DFT results

pristine Al(111), surface Al atom (bonded to 7 Al, and to O of the adsorbate; 0.2 Å above the adsorbate-free surface's top heavy atom) beside intact adsorbed HCOOH, coverage 0.91 per nm² by r2SCAN ΔSCF on r2SCAN+rVV10 geometries (remark: its lab check passed, but had no case like this) → BE(Al 2p3/2) relative to the Fermi edge with single-line experimental calibration 72.87 eV, E$_B$(Al 2p3/2) − E$_B$(substrate Al 2p3/2) 0.22 eV, Al 2p3/2 BE shift from the substrate line (initial-state part only) 0.05 eV, Al 2p3/2 final-state shift vs. the substrate line 0.17 eV
chlorinated α-Al2O3(0001), with 5.1 terminal Cl and 5.1 bridging OH per nm², surface Al atom (bonded to 5 O; 4.1 Å below the adsorbate-free surface's top heavy atom) beside the adsorbed product of the step O-H* + SiH(NMe2)3 → O-SiH(NMe2)2* + HNMe2, coverage 0.73 per nm² by PBEsol ΔSCF on r2SCAN+rVV10 geometries (remark: its lab check passed, but had no case like this; its calibration, in a metal, may not carry over; the product may have lower forms) → Al 2p3/2 core ionization energy (relative to the vacuum level of the surface with no adsorbate, calibrated using one experimental peak) 81.09 eV